Computed values

Crystal & Symmetry & Theory & Remark & Result & experiment \\
\hline
orthorhombic CrVO$_{4}$ & Pmn2$_{1}$, no. 31 & r²SCAN+U & - & largest atomic moment 2.35 μB; magnetisation 0.59 T; lead of parallel spins over the best other order 5.7 meV per magnetic atom & CrVO4 (Cmcm): ordered moment 2.1 μB (for Cr, 4.2 K) \\
rhombohedral ordered PaSe$_{0.8}$S$_{0.2}$ & R$\bar{3}$m, no. 166 & r²SCAN & - & largest atomic moment 1.14 μB; magnetisation 0.01 T; size of the spin polarisation at Fermi level 16 % & - \\
monoclinic Cr$_{2}$NiIn & C2/m, no. 12 & r²SCAN & - & largest atomic moment 2.94 μB; magnetisation 0.02 T; size of the spin polarisation at Fermi level 15 % & - \\
Sc4PtSi4 & C2/m & r²SCAN & the magnetic order is undecided & largest atomic moment 0.07 μB; magnetisation 0.02 T; size of the spin polarisation at Fermi level 6 %; lead of parallel spins over the best other order 2 meV per magnetic atom & - \\
orthorhombic Ni$_{2}$PdSnO$_{5}$ & Pmm2, no. 25 & r²SCAN+U+rVV10 & - & largest atomic moment 1.61 μB; magnetisation 0.00 T; size of the spin polarisation at Fermi level 0.00 %; lead of parallel spins over the best other order -31 meV per magnetic atom & - \\
tetragonal Cr$_{4}$Te$_{5}$ & I4/m, no. 87 & r²SCAN & - & largest atomic moment 3.55 μB; magnetisation 0.72 T; size of the spin polarisation at Fermi level 100 %; lead of parallel spins over the best other order 64 meV per magnetic atom & - \\
triclinic IrN$_{2}$O$_{7}$ & P1, no. 1 & r²SCAN+rVV10 & the magnetic order is undecided & largest atomic moment 0.58 μB; magnetisation 0.01 T; size of the spin polarisation at Fermi level 6 %; lead of parallel spins over the best other order -3 meV per magnetic atom & - \\
Fe6AlSi & P4/mmm & r²SCAN & - & largest atomic moment 2.71 μB; magnetisation 1.79 T; size of the spin polarisation at Fermi level 41 %; lead of parallel spins over the best other order 113 meV per magnetic atom & Fe3Al0.5Si0.5 (alloy, Fm-3m): saturation moment per atom 1.18 μB (spontaneous magnetisation at 300 K, vibrating sample magnetometer) \\